Calculated properties

When hexagonal Zr2N2Se (P6_3/mmc) is calculated with a fit to the RPA's screening (on r2SCAN's bands), the screening wavenumber is 1.40 Å⁻¹.

When calcite-type gallium borate (R-3c) is calculated with a fit to the RPA's screening (on r2SCAN's bands), the screening wavenumber is 1.54 Å⁻¹.

When CsCaCl3 (P63/mmc) is calculated with a fit to the RPA's screening (on r2SCAN's bands), the screening wavenumber is 1.26 Å⁻¹.

When tetragonal thorium oxysulfide (P4/nmm) is calculated with a fit to the RPA's screening (on r2SCAN's bands), the screening wavenumber is 1.41 Å⁻¹.